## Ba$_4$Al$_5$SiAsO$_{12}$ [I$\bar{4}$, #82]
DFT-r2SCAN results
magnetization M: 0.00 Bohr magnetons per atom

## Hf$_2$NiAl$_3$ [R$\bar{3}$m, #166]
DFT-r2SCAN results
magnetization M: 0.00 Bohr magnetons per atom

## YPd$_4$AgHg [Cmmm, #65]
DFT-r2SCAN results
magnetization M: 0.00 Bohr magnetons per atom

## double perovskite strontium magnesium molybdate [I4/m, #87]
r2SCAN+U results
magnetization M: 0.00 Bohr magnetons per atom

## NiAg4Sn4 [P-6m2]
DFT-r2SCAN results
magnetization M: 0.00 Bohr magnetons per atom

## La$_2$O$_2$(O$_2$) [P$\bar{1}$, #2]
DFT-r2SCAN results
magnetization M: 0.00 Bohr magnetons per atom

## AgBi$_2$Te$_4$ [C2/m, #12]
r2SCAN+rVV10 results
magnetization M: 0.00 Bohr magnetons per atom

## Ta3AuC2As [P21/m]
DFT-PBEsol results
magnetization M: 0.00 Bohr magnetons per atom

## ordered Mg$_{0.5}$Cd$_{0.5}$Zr$_8$C$_4$Te$_3$ [P$\bar{6}$, #174]
DFT-r2SCAN results
magnetization M: 0.00 Bohr magnetons per atom

## Mg2InNbN4 [I-42m]
r2SCAN+rVV10 results
magnetization M: 0.00 Bohr magnetons per atom

## MnAlB [Cmcm, #63]
DFT-r2SCAN results
magnetization M: 0.00 Bohr magnetons per atom

## Ca$_2$Re$_2$O$_7$ [Cmc2$_1$, #36]
DFT-r2SCAN results
magnetization M: 0.00 Bohr magnetons per atom

## Zr$_5$Sn$_4$O$_{15}$ [P$\bar{1}$, #2]
DFT-r2SCAN results
magnetization M: 0.00 Bohr magnetons per atom

## 2H-BaNiO3 [P63/mmc]
r2SCAN+U results
magnetization M: 0.00 Bohr magnetons per atom

## Cd$_2$Fe(BF$_4$)$_2$F$_6$ [P$\bar{1}$, #2]
HSEsol results
remark: the magnetic order is undecided
magnetization M: 0.21 Bohr magnetons per atom

## ScHfN [R3m]
DFT-r2SCAN results
remark: the magnetic order is undecided
magnetization M: 0.04 Bohr magnetons per atom